Computed values

Th4MnFe3Si4 (P-42m) | r2SCAN | total magnetic moment per atom 0.0 μB/atom
CaSnGe (Cmcm) | r²SCAN+rVV10 | formation enthalpy -0.5 eV per atom
Ta6In3C4 (R3m) | r2SCAN | mean atomic volume 15 Å^3/atom
ScHf2Ti6N11 (Cm) | r2SCAN | crystal density 6.33 g/cm^3 | signed distance to the hull of all other phases (positive above) 47 meV/atom | electronic density of states at the Fermi level N(EF) 0.24 per eV per atom
Sb3AsS4Br3Cl (P1), (10-1)-oriented surface | r2SCAN | surface energy 0.1 J m⁻²
Sr7CuIr16O48 (P31m), (0001)-oriented surface | r2SCAN | surface energy 0.7 J m⁻²
La6AsS5 (C2/m) | PBEsol | surface energy γ of the lowest-energy face in its most stable termination 0.68 J m⁻² | electron work function for the energetically most favorable surface orientation and termination 2.40 eV
Sc6Cu2O (P21/c), (101)-oriented surface | r²SCAN+rVV10 | vacuum work function 3.7 eV
Zr5InBi3 (P63/mcm), (10-10)-oriented surface | r2SCAN | surface energy 1.0 J m⁻²
Ba3NiTa2O9 (P-3m1) | r²SCAN+U | total magnetic moment per atom 0.0 μB/atom
Dy6Ni16Si7 (Fm-3m), species: Ni | r2SCAN | reaction exothermicity with solid nickel 0.35 eV per Ni atom | first-stage gravimetric Ni uptake capacity 16.7 %
BaLa2AlO4N (I4/mcm) | r2SCAN | crystal density 6.25 g/cm^3 | signed distance to the hull of all other phases (positive above) 91 meV/atom | cohesion energy 6.23 eV per atom